DFT results

Task: estimate the DFT (r2SCAN) result for Zr2IrGa (space group P2_1/m).
Answer: volume-normalized absorption cross section of a small nanosphere in water (400–700 nm) 14 μm²/μm³ and volume-normalized absorption cross section of a small nanosphere in water (700–1350 nm) 4.9 μm²/μm³

Q: What does hybrid DFT (HSE06) give for Y6MgSe8 (space group Fm-3m)?
A: The theoretical band-gap energy is 0.00 eV.

Q: What does DFT (r2SCAN) give for CaTaVIr2 (space group I-4m2)?
A: The Im ε_inter at ħω = 0.5 eV is 46, the Im ε_inter at ħω = 0.75 eV is 49, the Im ε_inter at ħω = 1 eV is 28, the Im ε_inter at ħω = 1.25 eV is 20, the Im ε_inter at ħω = 1.5 eV is 18 and the Im ε_inter at ħω = 2 eV is 15.

Task: estimate the DFT (r2SCAN) result for La2Pd4ZnGe3 (space group P-4m2).
Answer: size of the Zn NMR quadrupolar coupling CQ 9.65 MHz and highest zero-field quadrupole resonance frequency of the Zn nuclei 2.90 MHz

Q: What does r²SCAN+rVV10 give for PaHTeI (space group R3m)?
A: The Pa-projected spin moment magnitude from a calculation with spin-orbit coupling is 0.71 Bohr magnetons and the total ms (with SOC) is 0.94 μB per formula unit.

Q: What does DFT (r2SCAN) give for thiospinel CoRh2S4 (space group Fd-3m)?
A: The bulk modulus B0 is 106 GPa.

Task: estimate the DFT (r2SCAN) result for ScZr3Ir2 (space group Pmc21).
Answer: Drude plasma frequency 2.79 eV, root-mean-square Fermi velocity 2.75 ×10⁵ m/s, resistivity–mean free path product (ρλ) 19.1 ×10⁻¹⁶ Ω m², lowest plasma frequency ωp 2.40 eV, maximum plasma frequency 3.27 eV and ρ × λ (best axis) 13.5 ×10⁻¹⁶ Ω m²

Q: What does DFT (r2SCAN) give for WMnRuGa (space group F-43m)?
A: The Im ε_inter at ħω = 3 eV is 47 and the Im ε_inter at ħω = 5 eV is 12.